DFT results

Within LDA, MnB4 in Pnnm is found to have a density of states N(E) averaged over approximately EF ± 0.4 eV of 0.281 states/eV per atom, a spin polarization ratio near the Fermi energy of 6.42 % and a highest spin moment of any atom of 0.381 Bohr magnetons.
In3Se4 in R-3m, no. 166 was studied in LDA, where its density of states N(E) averaged over approximately EF ± 0.4 eV equals 0.180 states/eV per atom.
Within SOGGA, In2Ni6N in Fm-3m, no. 225 is found to have a density of states N(E) averaged over approximately EF ± 0.4 eV of 0.618 states/eV per atom.
Within OFR2, Sr4RuFeO8 in Cmmm is found to have a density of states N(E) averaged over approximately EF ± 0.4 eV of 0.209 states/eV per atom, a spin polarization ratio near the Fermi energy of -6.24 % and a highest spin moment of any atom of 3.665 Bohr magnetons.
Within rVV10, Hf6Co4Si3Ge3 in Amm2 is found to have a density of states N(E) averaged over approximately EF ± 0.4 eV of 0.732 states/eV per atom.
Within r2SCAN, AlPtCoNb in F222, no. 22 (remark: doubtful: the average over energy may be far from the value at the Fermi level itself, and can even change the other way) is found to have a density of states N(E) averaged over approximately EF ± 0.4 eV of 0.394 states/eV per atom.
V2Ti5HfN4 in Pm, no. 6 was studied in BLYP, where its density of states N(E) averaged over approximately EF ± 0.4 eV equals 0.604 states/eV per atom.
Within N12, a Ta dopant on a Ca site (14-fold site) in Mg4Ca8Sr in C2/m, no. 12 (1 in 16) is found to have a density of states N(E) averaged over approximately EF ± 0.4 eV of 1.158 states/eV per atom.
Zn substituting for Ge (site 1 of 2) in SrLaRu2Ge2 in P4mm (1 in 8) was studied in r2SCAN+SOC, where its density of states N(E) averaged over approximately EF ± 0.4 eV equals 0.577 states/eV per atom.
Neutral Sc on the Hf site (site 2 of 2) in NbHf3Sc2N6 in C2/m, no. 12 (36-atom cell) was studied in r2SCAN, where its density of states N(E) averaged over approximately EF ± 0.4 eV equals 0.253 states/eV per atom.
Within r2SCAN, the neutral Cu vacancy in Cu4RhCa in F-43m, no. 216 (24-atom cell) is found to have a density of states N(E) averaged over approximately EF ± 0.4 eV of 0.399 states/eV per atom.
Within HSE06, a neutral Se interstitial in Y8C3Se4O in R-3m, no. 166 (32-atom cell) is found to have a density of states N(E) averaged over approximately EF ± 0.4 eV of 0.140 states/eV per atom.
Rh2Al3 in P-3m1 was studied in SG4, where its density of states N(E) averaged over approximately EF ± 0.4 eV equals 0.503 states/eV per atom.
Within PBEsol, Ni3RuY2P4 in P-4m2, no. 115 is found to have a density of states N(E) averaged over approximately EF ± 0.4 eV of 0.436 states/eV per atom.
Within AM05, Y3Pd2Zn in P-3m1 is found to have a density of states N(E) averaged over approximately EF ± 0.4 eV of 0.698 states/eV per atom.
Within HISS, Ga3Pt4ScLa2 in P-4m2, no. 115 is found to have a density of states N(E) averaged over approximately EF ± 0.4 eV of 0.501 states/eV per atom.